HfBr4 adsorbed on diamond(100)-(2×1), with one H on each dimer atom, coverage 0.99 per nm², intact
functional: r2SCAN+rVV10
min. nonbonded d(Br···H), Br in adsorbate, H in surface: 3.00 Å
largest change in Br-Hf bond length on adsorption: 0.003 Å